Computed values

According to DD-r2SCANH with spin-orbit coupling, monoclinic Ag7Bi8Cl40K8Na (space group C2, monoclinic) has a theoretical band gap of 4.13 eV. According to HSE06 hybrid DFT, tetragonal zinc aluminum telluride (space group I-4, tetragonal) has a theoretical band gap of 2.52 eV.